| compound | space group | method | formation energy [eV per atom] |
|---|---|---|---|
| Zn5Ge4Ta2O18 | No. 148 | r2SCANh | -2.05 |